Calculated properties

crystal & space group & theory & E_f [eV atom⁻¹] \\
\hline
Ca2Cu2O5 & Cmcm & DFT (r2SCAN) & -1.78 \\
AlNb2C MAX phase & No. 194 & DFT (r2SCAN) & -0.60 \\
Fe4TiSi3 & No. 229 & DFT (r2SCAN) & -0.41 \\
ScSmGe & No. 139 & DFT (PBE) & -0.73 \\
Cr4CoGaSi2 & I4/mcm & DFT (r2SCAN) & -0.16 \\
ZrMnBr6 & No. 148 & r²SCAN+U+rVV10 & -1.42 \\
HfBaTe3 & No. 194 & DFT (r2SCAN) & -1.36 \\
Ac2SrS4 & No. 9 & DFT (r2SCAN) & -2.53 \\
TiP2O6 & R-3 & DFT (r2SCAN) & -2.58 \\
CdMg2AsAt3 & No. 25 & r²SCAN+rVV10 & -0.67 \\
P8S19 & No. 146 & r²SCAN+D4 & -0.04 \\
ScRuP & P-62m & DFT (r2SCAN) & -1.29 \\